- ZrTaCN (P3m1): PET-OMAD-S (machine-learned potential) average volume per atom 11.3 Å³/atom